Simulation summary

* TiFr$_{2}$S$_{3}$ [Cmcm]: r2SCAN+rVV10 field gradient Vzz (Fr) -13.4 ×10²¹ V/m², field gradient's asymmetry (Fr) 0.58, field gradient Vzz (Ti) 1.29 ×10²¹ V/m², field gradient's asymmetry (Ti) 0.94, quadrupole coupling size (Ti) 7.71 MHz, highest NQR line (Ti) 1.50 MHz
* GaTlFr$_{2}$F$_{6}$ [Fm-3m]: r2SCAN electron density of states mass 5.8 m_e, effective density of conduction states at 300 K 3.5e+20 per cm³, distance to the next conduction band 0.55 eV, hole mass 1.4 m_e, hole density of states mass 3.7 m_e, effective density of valence states at 300 K 1.8e+20 per cm³
* CoBi$_{3}$O$_{6}$ [Cmc2$_{1}$]: r2SCAN+U shifted to the HSE06 gap refractive index at long wavelengths 2.39, electronic permittivity 5.69, refractive index at 589 nm 2.55, birefringence at long wavelengths 0.138, birefringence at 589 nm 0.203, onset of direct absorption at 1 per μm 2.66 eV
* HfSc [Pmmn]: r2SCAN quadrupole coupling size (Hf) 920 MHz, highest NQR line (Hf) 184 MHz
* C$_{7}$H$_{12}$Cl$_{3}$CuNO [P-1]: r2SCAN+rVV10 volume 11 Å³/atom
* Ba$_{7}$SiO$_{13}$B$_{3}$Br [P6$_{3}$mc]: r2SCAN hole mass (along c) 4.5 m_e
* Sn$_{5}$AuAs$_{4}$ [I4/mmm]: r2SCAN (remark: metallic, and in good metals electrons carry most of the heat) bulk over shear modulus 2.16, longitudinal sound speed 3.87 km/s, transverse sound speed 2.07 km/s, mean sound speed 2.31 km/s, Debye temperature 240 K, minimum lattice thermal conductivity 0.54 W/(m K)
* YIrCuSi2 [I-4m2]: r2SCAN electrons per atom (filled shells, Y 4d) 2.2, band centre from the Fermi level (filled shells, Y 4d) -2.94 eV, electrons per atom (filled shells, Ir 5d) 8.2, band centre from the Fermi level (filled shells, Ir 5d) -3.46 eV, electrons per atom (filled shells, Cu 3d) 9.7, band centre from the Fermi level (filled shells, Cu 3d) -3.86 eV